When the reaction Ru(C2H5)Cp(CO)2* → Ru(cyclo[CCHCHCHCH])(C2H5)(CO)2* + H* on Ru(10-15) precovered with 8.9 NH per nm² (A = 1.69 nm²) is calculated with rev-vdW-DF2 (remark: this method missed its lab check on clean surfaces' barriers; it binds differently on the clean surface), the E_TS(covered) − E_TS(clean), both relative to the gas phase is 2.60 eV. We ran r2SCAN+rVV10//rev-vdW-DF2 on the reaction SiH4* → SiH3* + H* on Mo(110) precovered with 7.1 F per nm² (1.12 nm² cell) (remark: the same calculation in rev-vdW-DF2 missed its lab check on clean surfaces' barriers; the layer rearranges into a higher form than its reference, and a lower one may exist; the clean surface's value is doubtful) and found that its E_TS(covered) − E_TS(clean), both relative to the gas phase is 0.29 eV.